Simulation summary

When Al-site Mo in the Σ5 (310)/[001] symmetric tilt GB of RuAl with the CsCl structure (solute concentration per unit boundary area: 3.55 nm⁻²) is calculated with DFT (r2SCAN) (remark: the solute's site lies off the boundary plane), the nearest-neighbour Mo–Ru spacing (minimum) is 2.56 Å, the nearest-neighbour Mo–Al spacing (minimum) is 2.87 Å, the minimum Mo–Mo separation is 2.98 Å, the Bader charge of the Mo solute is 0.85 e and the grain boundary expansion relative to the clean boundary, measured along the boundary normal is 0.11 Å. We ran DFT (r2SCAN) on Mo at the (21-31) twin GB in Ru (hcp) (on Ru sites, solute coverage 3.21 atoms/nm²) and found that its nearest-neighbour Mo–Ru spacing (minimum) is 2.46 Å, its Bader charge of the Mo solute is 0.86 e and its grain boundary expansion relative to the clean boundary, measured along the boundary normal is 0.05 Å.